| crystal | symmetry | case | method | remark | phonon frequency at 50% cumulative lattice thermal conductivity [THz] | phonon mean free path at 50% cumulative thermal conductivity [nm] |
|---|---|---|---|---|---|---|
| zinc-blende InP | F-43m | interstitial Au, charge +1, no free-carrier scattering, 1e20 defects/cm³, 300 K, relaxation-time approximation | r2SCAN + T-matrix and Boltzmann transport | this method missed its lab check on dopants that give free carriers; the defect's scattering is probably a little low | 0.78 | 250 |